Calculated properties

| formula | system | functional | remark | result |
|---|---|---|---|---|
| a-InGaZnO4 (cooling rate 3 K/ps) | In atom (bonded to 6 O; 3.92 Å from the defect) at an O vacancy holding one H (charge -1; as H on metal; the missing O was bonded to 2 In and 1 Zn; nearest metals In at 1.8 Å, In at 1.8 Å, Zn at 2.0 Å, Ga at 3.0 Å and Ga at 3.4 Å) | r2SCAN | such values missed their lab check, which had only other elements; a learned potential made the glass; metals trap two of the electrons, and in HSE06 such forms are almost never as stable as charge +1; the sign means little, as η is near 1 | quadrupole coupling C_Q of ¹¹⁵In -137 MHz; field-gradient asymmetry η 0.91 |
| amorphous In-Ga-Zn-O (In:Ga:Zn = 10:1:1) | In atom (bonded to 5 O; 3.65 Å from the defect) at an O vacancy holding one H (charge -1; as H on metal; the missing O was bonded to 3 In; nearest metals In at 2.1 Å, In at 2.1 Å, In at 3.1 Å, In at 3.6 Å and Ga at 3.7 Å) | HSE06 on r2SCAN geometries | such values missed their lab check, which had only other elements; a learned potential made the glass; it may ionize in a larger cell; metals trap two of the electrons, and in HSE06 such forms are almost never as stable as charge +1; includes a lasting rearrangement of the glass | quadrupole coupling C_Q of ¹¹⁵In -268 MHz |
| amorphous In-Ga-Zn-O (In:Ga:Zn = 5:1:3) | In atom (bonded to 6 O; 3.31 Å from the defect) at an O vacancy (charge +2; the missing O was bonded to 2 In, 1 Ga and 1 Zn; nearest metals In at 2.3 Å, In at 2.3 Å, Zn at 2.5 Å, Ga at 2.9 Å and In at 3.3 Å) | r2SCAN | such values missed their lab check, which had only other elements; a learned potential made the glass; the structure isn't a minimum in HSE06; includes a lasting rearrangement of the glass | quadrupole coupling C_Q of ¹¹⁵In -156 MHz; field-gradient asymmetry η 0.68 |
| amorphous In-Zn-O with In:Zn = 5:1 | In atom (bonded to 5 O; 2.93 Å from the defect) at interstitial H (charge -1; as H on metal; nearest metals In at 1.9 Å, In at 2.0 Å, In at 2.7 Å, In at 2.9 Å and In at 3.4 Å) | LAK on r2SCAN geometries | such values missed their lab check, which had only other elements; a learned potential made the glass; usually not the lowest form at this charge; includes a lasting rearrangement of the glass | quadrupole coupling C_Q of ¹¹⁵In 203 MHz |
| amorphous In-Ga-Zn-O (In:Ga:Zn = 4:1:1) | In atom (bonded to 5 O; 3.24 Å from the defect) at an O vacancy holding two H (charge +2; as one H on metal and a hydroxyl; the missing O was bonded to 2 In, 1 Ga and 1 Zn; nearest metals In at 1.6 Å, Ga at 2.4 Å, In at 2.5 Å, Zn at 2.8 Å and In at 3.7 Å) | HSE06 on r2SCAN geometries | such values missed their lab check, which had only other elements; a learned potential made the glass; the sign means little, as η is near 1 | quadrupole coupling C_Q of ¹¹⁵In -227 MHz |
| amorphous In-Ga-Zn-O (In:Ga:Zn = 5:1:6) | In atom (bonded to 5 O; 2.61 Å from the defect) at interstitial H (charge -1; as a hydroxyl; nearest metals Zn at 2.3 Å, In at 2.6 Å, In at 2.8 Å, Zn at 2.9 Å and In at 2.9 Å) | LAK on r2SCAN geometries | such values missed their lab check, which had only other elements; a learned potential made the glass; it may ionize in a larger cell; metals trap two of the electrons, and in HSE06 such forms are almost never as stable as charge +1 | quadrupole coupling C_Q of ¹¹⁵In 212 MHz |
| amorphous In-Ga-O with In:Ga = 1:1 | In atom (bonded to 5 O; 3.95 Å from the defect) at interstitial H (charge -1; as H on metal; nearest metals In at 1.8 Å, Ga at 2.3 Å, Ga at 2.9 Å, In at 3.0 Å and Ga at 3.2 Å) | LAK on r2SCAN geometries | such values missed their lab check, which had only other elements; a learned potential made the glass; usually not the lowest form at this charge | quadrupole coupling C_Q of ¹¹⁵In 180 MHz |
| amorphous In-Ga-O with In:Ga = 3:1 | In atom (bonded to 5 O and 1 H; to 5 O without the defect; 2.00 Å from the defect) at interstitial H (charge -1; as H on metal; nearest metals In at 1.8 Å, In at 2.0 Å, Ga at 2.8 Å, In at 3.0 Å and Ga at 3.7 Å) | HSE06 on r2SCAN geometries | such values missed their lab check, which had only other elements; a learned potential made the glass; usually not the lowest form at this charge | quadrupole coupling C_Q of ¹¹⁵In 290 MHz |
| amorphous In-Ga-Zn oxide (In:Ga:Zn = 3:1:2) | In atom (bonded to 6 O; 3.89 Å from the defect) at interstitial H (charge -1; as a hydroxyl; nearest metals Zn at 2.5 Å, Ga at 2.6 Å, Zn at 2.6 Å, Zn at 2.6 Å and In at 2.7 Å) | HSE06 on r2SCAN geometries | such values missed their lab check, which had only other elements; a learned potential made the glass; it may ionize in a larger cell; metals trap two of the electrons, and in HSE06 such forms are almost never as stable as charge +1; includes a lasting rearrangement of the glass; the sign means little, as η is near 1 | quadrupole coupling C_Q of ¹¹⁵In 177 MHz |
| amorphous In-Ga-Zn-O (In:Ga:Zn = 2:1:1) | In atom (bonded to 6 O; 3.69 Å from the defect) at an O vacancy (charge 0; the missing O was bonded to 2 In, 1 Ga and 1 Zn; nearest metals Zn at 1.4 Å, In at 2.3 Å, In at 2.4 Å, Ga at 2.4 Å and Zn at 3.5 Å) | HSE06 on r2SCAN geometries | such values missed their lab check, which had only other elements; a learned potential made the glass; it may ionize in a larger cell | quadrupole coupling C_Q of ¹¹⁵In 217 MHz |